- outdiffusion of atomic sulfur at the silicon/titanium-terminated Ti$_5$Si$_3$(0001) surface, 2.1 S nm⁻², initial state: lowest-energy site 2.15–4.3 Å deep, final state: lowest-energy site ≤ 2.15 Å deep: rev-vdW-DF2 (remark: not checked against measurements) overall barrier (without zero-point energy) 3.73 eV, zero-point correction to the barrier -0.02 eV, rate prefactor (300 °C) 6.5e+12 s⁻¹
- unpassivated In$_{0.5}$Ga$_{0.5}$As(110) surface, etch step *InF + HF(g) → *InF-F + H (on 1 As) (HF splitting its H-F bond; once the site has reacted with 1 HF), 1.46 nm² surface cell: HSE06-D3(BJ)//r²SCAN+rVV10 (remark: its k-points omit Γ, so the gap may be too wide; the alloy is an ordered stand-in; the saddle covers only a later part of the step) calculated gap of the thin slab with its surface states (at the transition state) 2.00 eV
- TiN [Fm-3m], (112) surface, unreconstructed, vicinal to Ti-ended (111), lowest-energy edge termination in PBEsol at midway chemical potentials, whose least coordinated atom is N with 3 neighbours, with 1.3 more N atoms per period than the crystal and its terraces would have: LDA on rescaled PBEsol geometries (remark: not checked against measurements) surface energy (chemical potentials midway between the pure elements' limits) 3.5 J/m2
- gas-phase conversion of W(CH$_3$)$_6$ to W(SiH$_3$)(CH$_3$)$_5$ via silylation by SiH$_4$ with release of CH$_4$: r²SCAN-D4//ωB97X-D3(BJ) (remark: not checked against measurements) activation enthalpy at 298 K (from separated reactants, singlet path) 54.1 kJ/mol
- the reaction Co(tmeda)Cl2* → CoCl2* + tmeda* on Co/Si-terminated CoSi(100) precovered with 10.2 H per nm², 1.56 nm² cell, tmeda: tetramethylethylenediamine: RPBE//rev-vdW-DF2 (remark: the barrier may be too high, as the path starts above the reactants' lowest state; only an estimate, as no saddle converged; the reactant is unbound in this method, so this means little; the top lies below the separated reactants or products) activation barrier from the adsorbed reactant -0.76 eV
- gallium zinc oxide (amorphous, 2 Ga per 1 Zn), O atom (bonded to 1 Ga and 2 Zn; 3.79 Å from the defect) at an O vacancy (charge +2; the missing O was bonded to 3 Ga; nearest metals Ga at 2.5 Å, Ga at 3.3 Å, Zn at 3.3 Å, Zn at 3.4 Å and Ga at 3.5 Å): r2SCAN meta-GGA (remark: such values missed their lab check; a learned potential made the glass; includes a lasting rearrangement of the glass) quadrupole coupling C_Q of ¹⁷O 5.47 MHz, field-gradient asymmetry η 0.30
- gaseous MnOCl2, name: dichlorooxomanganese: G0W0@ωB97X-D3(BJ)//ωB97X-D3(BJ) (remark: not checked against measurements) binding energy of occupied level 19 (counted from the highest, with levels of like energy grouped) 15.9 eV, binding energy of occupied level 20 (counted from the highest, with levels of like energy grouped) 25.3 eV, binding energy of occupied level 21 (counted from the highest, with levels of like energy grouped) 29.5 eV, binding energy of occupied level 22 (counted from the highest, with levels of like energy grouped) 30.2 eV
- clean Ir(111) surface, C atom (in C4H12N2Si; bonded to 3 H and N; one of 4 alike) of reacted SiH2(NMe2)2 (split into C4H12N2Si (on Ir) and 2 × H (on Ir)), surface concentration Γ = 0.98 nm⁻²: r²SCAN on r²SCAN+rVV10 geometries (remark: other products may be lower) Bader charge of C (ground state) 0.36 e, range of the initial-state C 1s shifts over the like atoms (highest less lowest) 0.48 eV
- cobalt disilicide [Fm-3m], substitutional Os on the Si site (Os$_\text{Si}$): optB86b-vdW on r²SCAN geometries (remark: not checked against measurements) solution energy (against bulk Os and bulk Si) 1.03 eV
- reaction Ru(C2H5)Cp(CO)2* → Ru(cyclo[CCHCHCHCH])(C2H5)(CO)2* + H* on Ru(10-15) precovered with 4.1 C2H5 per nm², surface cell area 1.69 nm²: RPBE//rev-vdW-DF2 (remark: the barrier may be far too high, as the path may not begin at the reactant's lowest pose; the reactant is unbound in this method, so this means little) activation barrier from the adsorbed reactant 1.54 eV
- sixfold-coordinated site on the α-AlF$_3$ (01-12) surface, reaction AlH* + 2 F* → Al vacancy + AlHF2(g) at a top Al atom (originally bonded to 6 F), 1.92 nm² surface cell: ωB97M-V//r²SCAN+rVV10 (remark: not checked against measurements) desorption energy of the etch product 5.18 eV
- polar orthorhombic HfO$_2$ (No. 29) with La on 12.5% of cation sites, filling adjacent cation planes perpendicular to the b axis one after another, and compensating vacancies on 3.12% of O sites, zero stress, Hf$_{28}$La$_4$O$_{62}$ supercell, homogeneous switching with the polar and spacer layers exchanging roles: r2SCAN meta-GGA (remark: not checked against measurements) switching barrier 63.1 meV per formula unit, energy of the reversed state relative to the start, with the dopants left in place 27.8 meV per formula unit, spontaneous polarization (half the charge switched along c) 38.6 μC/cm²
- 4H-silicon carbide [P6$_3$mc], substitutional vanadium on the Si site complexed with C on the Si site, lowest-energy structure taken separately for each charge: HSE06 hybrid DFT (remark: not checked against measurements) change in formation energy at a hydrostatic volume change of -1.5% (charge +1, Fermi level at the valence band top) -183 meV, change in formation energy at a hydrostatic volume change of +1.5% (charge +1, Fermi level at the valence band top) 177 meV, change in formation energy at -2% biaxial strain in the (001) plane (charge +1, Fermi level at the valence band top) -430 meV, change in formation energy at +2% biaxial strain in the (001) plane (charge +1, Fermi level at the valence band top) 497 meV, change in formation energy at -1% strain under uniaxial stress along [100] in the most favourable orientation (charge +1, Fermi level at the valence band top) -29 meV, change in formation energy at +1% strain under uniaxial stress along [100] in the most favourable orientation (charge +1, Fermi level at the valence band top) 121 meV
- polar o-phase (Pca21) HfO$_2$ (010) film with 6 layers of metal ions and vacuum on both sides, polar axis c, 2×1 cell, bare, doped with 2 Y for Hf and 1 O vacancy per 53 Å² cell, dopants in the second cation layer at the face with the higher vacuum level before doping: r²SCAN on r²SCAN+rVV10 geometries (remark: not checked against measurements) solution energy (taking up bixbyite Y2O3 and giving off monoclinic HfO2) -0.234 eV per Y, change on doping in the vacuum-level step (face with the higher vacuum level before doping minus face with the lower vacuum level before doping) -0.49 eV
- amorphous HfO2 on monolayer WSe2, O dangling bond (backed by one Hf) (charge +1; 0.3 Å into the amorphous HfO2 from the interface; nearest its centre are O at 0.0 Å, Se at 1.7 Å and Hf at 2.1 Å) in a stack: PBEsol on HSE06+D3(BJ) geometries (remark: atoms' shifts narrowly missed their lab check; one small model of the interface; includes a wider rearrangement of the stack; atoms move off their sites) initial-state Se 3d binding-energy shift caused by the defect (one atom 3.9 Å from the defect's centre) 0.27 eV, initial-state W 4f binding-energy shift caused by the defect (one atom 4.0 Å from the defect's centre) 0.34 eV, initial-state Se 3d binding-energy shift caused by the defect (one atom 4.0 Å from the defect's centre) 0.26 eV, initial-state O 1s binding-energy shift caused by the defect (one atom 4.0 Å from the defect's centre) 0.01 eV
- a shorted capacitor of polar (Pca21) HfO2 (001) between LaO-ended LaNiO3(001) electrodes, 8 cation planes thick, cubic perovskite LaNiO3 strained to fit the film, abrupt single-domain model, polarization counted from cubic fluorite: LDA on r²SCAN+rVV10 geometries (remark: the same calculation in r2SCAN+rVV10 missed its lab check; the electrode is strained by up to 6.6%; an electrode reconstructed; includes any change in the interface's bonding) change in the electron barrier on polarization switching (pointing away from the electrode minus toward it) 0.34 eV
- α-cristobalite SiO$_2$(101) with a single-silanol surface concentration of 4.9 × 10¹⁴ cm⁻², reaction O-H* + ZrCp(NMe2)3 → O-Zr(NMe2)3* + CpH (first ligand exchange), 1.63 nm² supercell: r²SCAN+rVV10 H-C distance at the transition state (a bond that the reaction forms) 1.37 Å, Zr-O distance at the transition state (a bond that the reaction forms) 2.24 Å, O-H distance at the transition state (a bond that the reaction breaks) 1.29 Å, Zr-C distance at the transition state (a bond that the reaction breaks, shortest of 5) 2.69 Å, Zr-C distance at the transition state (a bond that the reaction breaks, longest of 5) 3.63 Å, lower bound on the transition state's imaginary frequency 972 cm-1
- dimerized Si(100) (2×1) fully covered by OH/H pairs, one per dimer, with the OH groups in line along one side of the row, F atom (in a molecule with no bond to the surface; bonded to C; one of 3 alike) of intact adsorbed CF3COOH, surface concentration Γ = 0.85 nm⁻²: PBEsol ΔSCF on r²SCAN+rVV10 geometries (remark: not checked against measurements; the surface is metastable, as it has a lower form; at best metastable, as a reacted form is lower) core-level F 1s binding-energy shift (relative to F bonded to C in gaseous CF3COOH) -1.46 eV
- vitreous Zr$_2$Al$_2$O$_7$, reaction Zr-O + NH3 → Zr-NH2 + H-O of one molecule with one Zr-O bond, single Zr–O bond (2.03 Å) chosen for low TS and product energies, attacked Zr with 7 O neighbours, leaving O with 1 Al and 2 Zr neighbours at angles of 104° and 129° to the bond: transition-state theory on r²SCAN+rVV10 (remark: not checked against measurements; a learned potential made the glass; other bonds change too; the search is unsure in glasses with a metal; the attacked bond doesn't fully break; no tunnelling or back reaction) log10 of the rate per bond in s⁻¹ (in equilibrium with the gas at 1 bar, 400 °C) -4.0, log10 of the rate per bond in s⁻¹ (in equilibrium with the gas at 1 bar, 900 °C) -0.3
- gaseous Si(CH2Ph)Cl3, name: (benzyl)trichlorosilane: G0W0@ωB97X-D3(BJ)//ωB97X-D3(BJ) binding energy of occupied level 13 (counted from the highest, with levels of like energy grouped) 14.8 eV, binding energy of occupied level 14 (counted from the highest, with levels of like energy grouped) 15.9 eV, binding energy of occupied level 15 (counted from the highest, with levels of like energy grouped) 17.2 eV, binding energy of occupied level 16 (counted from the highest, with levels of like energy grouped) 17.6 eV, binding energy of occupied level 17 (counted from the highest, with levels of like energy grouped) 19.3 eV, binding energy of occupied level 18 (counted from the highest, with levels of like energy grouped) 19.9 eV
- amorphous In-Ga-Zn oxide (In:Ga:Zn = 1:4:1), Ga atom (bonded to 4 O; 3.91 Å from the defect) at an O vacancy holding two H (charge +2; as one H on metal and a hydroxyl; the missing O was bonded to 2 Ga and 1 Zn; nearest metals Ga at 1.9 Å, Ga at 2.2 Å, Zn at 2.6 Å, Ga at 3.0 Å and Ga at 3.6 Å): LAK on r²SCAN geometries (remark: such values missed their lab check; a learned potential made the glass) quadrupole coupling C_Q of ⁷¹Ga 17.0 MHz
- 3R-molybdenum disulfide [R3m], substitutional Er on the Mo site (Er$_\text{Mo}$): HSE06 hybrid DFT (remark: the carriers may be the host's own; not checked against measurements; 4f levels left out) transition level above valence band (-1/-2) 0.64 eV, transition level below conduction band (-1/-2) 0.66 eV
- Al4Sb3As [P-43m], interstitial Cr, an ordered alloy: DD-RSH-CAM (remark: a lower state may be missing; spin-orbit coupling matters here, and is left out; less sure for a partly filled d or f shell; a charge may not be stable; this method missed its lab check) transition level above valence band (+2/+1) 0.16 eV, transition level below conduction band (+2/+1) 1.31 eV
- one additional Al atom in an sp²-bonded amorphous BN network, q = +1 e, averaged over the simulation cells: r2SCAN meta-GGA (remark: the glass is a bond-switching model) strain energy of the glass (at the start of migration) 1.44 eV
- monoclinic zirconia, Hf-Cl pair (Hf$_\text{Zr}$–Cl$_\text{O}$), charge +1, on the O site with 3 Zr at 2.05 to 2.16 Å, atom: O with 1 Hf at 2.03 Å and 3 Zr at 2.16 to 2.29 Å, 2.0 Å from the defect: r2SCAN meta-GGA Bader charge of O (ground state) -1.33 e, change in the Bader charge of O (from the perfect crystal) 0.03 e
- polar Pca2₁ phase of Hf$_{0.5}$Zr$_{0.5}$O$_2$ with 6.25 cat.% Ce, epitaxially strained to the (001) plane of the polar phase at +3% biaxial strain, in its own lowest-energy orientation, single Hf$_{15}$Zr$_{15}$Ce$_2$O$_{64}$ SQS: DFT (PBEsol) (remark: not checked against measurements) energy relative to the polar Pca21 film -19.2 meV per formula unit
- wurtzite aluminum nitride, S-Li pair (S$_\text{N}$–Li$_\text{Al}$), charge +2, spin 3/2, about C3v symmetry, nucleus: Al with 4 N at 1.87 to 1.89 Å, 1.89 Å from the atom with the most spin, mean of 6 alike: r²SCAN on HSE06 geometries (remark: the ground state is unsure; the isotropic part lacks core polarization) isotropic ²⁷Al hyperfine coupling a -9.30 MHz, axial ²⁷Al hyperfine coupling b (A∥ = a + 2b) 0.24 MHz
- indium gallium oxide (amorphous, 1 In per 5 Ga), 12 In atoms, quenched structure 4, no defects: r²SCAN with semicore states (remark: such values missed their lab check, which had only other elements; a learned potential made the glass) mean size of the quadrupole coupling C_Q of ¹¹⁵In (over all) 193 MHz, mean size of the quadrupole coupling C_Q of ¹¹⁵In (over the 4 bonded to 5 O) 180 MHz, mean size of the quadrupole coupling C_Q of ¹¹⁵In (over the 8 bonded to 6 O) 199 MHz
- W [Pm-3n], Ir on W's site, the lowest of the inequivalent sites: optB86b-vdW on r²SCAN geometries (remark: not checked against measurements) solution energy (against bulk Ir) -0.51 eV
- rutile TiO$_2$ with 1 Ti replaced by Sc and 1 O by Cl in a supercell of 16 formula units, most stable ordering identified (Cm), optimized at zero stress: r²SCAN+rVV10 (remark: not checked against measurements; the rutile cell can't hold a distortion that may lower it) effective coordination number of Sc 5.9, largest displacement of Sc from its ideal site 0.11 Å, largest displacement of O from its ideal site 0.18 Å, largest displacement of Cl from its ideal site 0.08 Å
- C [Fd-3m], Sn on C's site next to a vacancy of C, charge -1, spin 1/2, about C2h symmetry, nucleus: C with 3 C at 1.51 to 1.52 Å and 1 Sn at 2.09 Å, with the most spin, mean of 4 alike: HSE06 hybrid DFT principal ¹³C hyperfine value (smallest in size) 46.6 MHz, principal ¹³C hyperfine value (middle in size) 46.9 MHz, principal ¹³C hyperfine value (largest in size) 116 MHz, core-polarization part of the isotropic ¹³C hyperfine coupling -26.5 MHz
- AlN (wurtzite), In content 16.7% and Gd content 16.7% of cation sites, zero stress, single Al$_{32}$In$_8$Gd$_8$N$_{48}$ SQS, homogeneous polarization switching via the nonpolar h-BN-like phase: HSE06 on r²SCAN+rVV10 geometries (remark: 4f levels left out) calculated band gap (at the transition state) 2.6 eV